First-principles data

| crystal | symmetry | method | heat of formation [eV atom⁻¹] | expt. |
|---|---|---|---|---|
| ScHBr | R-3m, No. 166 | r2SCAN+rVV10 | -1.34 | - |
| Sb2S3 (antimony(III) sulfide) | P21/m, No. 11 | DFT (r2SCAN) | -0.28 | Sb2S3 (amorphous, orange): formation enthalpy -147.3 kJ/mol, or -0.3053 eV/atom (298 K) |
| YBeSi | P63/mmc, No. 194 | DFT-PBE | -0.67 | - |
| KBaCoF6 | F-43m | r2SCAN+U | -3.11 | - |
| K2Al7 | P-3m1, No. 164 | DFT (r2SCAN) | 0.14 | - |
| HfZrN | P3m1 | DFT-PBE | -1.19 | - |
| NaAl(SO4)2 | P-4 | DFT (r2SCAN) | -1.91 | - |
| NaLiSi2C4 | P3m1 | DFT (r2SCAN) | 0.31 | - |
| AlB2-type niobium diboride | P6/mmm, No. 191 | DFT (r2SCAN) | -0.76 | formation enthalpy -60 kcal/mol (298 K) |
| LiMgAuIn | F-43m, No. 216 | DFT-PBEsol | -0.49 | - |
| Pt2H | P-6m2, No. 187 | r2SCAN+rVV10 | 0.03 | - |
| SrPdH2 | P4/mbm, No. 127 | DFT (r2SCAN) | -0.59 | - |